Simulation summary

When Pt2SmSi2 [I4/mmm] is calculated with DFT (PBE), the E_form is -1.03 eV/atom.
When SnK2GeF6 [R3] is calculated with rev-vdW-DF2, the E_form is -2.56 eV/atom.
We ran r²SCAN+rVV10 on ReBiO5 [P2_1] and found that its E_form is -1.60 eV/atom.
When GdNb4C5 [R-3m] is calculated with r2SCAN meta-GGA, the E_form is -0.57 eV/atom.